First-principles data

According to DFT-r2SCAN, an O vacancy holding one H in amorphous In-Si-Zn oxide (In:Si:Zn = 3:1:2) (mean over sites) (remark: a learned potential made the glass; not checked against measurements; leaves out levels buried in the valence band, so may be too shallow; some of its traps are shallow in r2SCAN, and may ionise in a larger cell) has a filled Kohn-Sham defect level relative to the conduction band minimum, charge -1 of -0.28 eV.